revPBE+D3(BJ) predicts that a (100)-oriented Cd2ZnTe3 surface (space group I-4m2) (9.0 Å film) has a valence band maximum below the vacuum level of 5.13 eV.
HSE06@PBE gives a (100)-oriented ordered Si0.5Ge0.5C surface (space group P-4m2) (4.7 Å film, hydrogen-capped) a valence band maximum below the vacuum level of 5.49 eV.
DFT-HSE06 predicts that a (11-20)-oriented ordered Zn0.5Hg0.5Te surface (space group R3m) (11.3 Å film) has a valence band maximum below the vacuum level of 5.53 eV.
DFT-PBE predicts that the (11-20) surface of w-BN (space group P63mc) (3.8 Å film) has a valence band maximum below the vacuum level of 6.20 eV.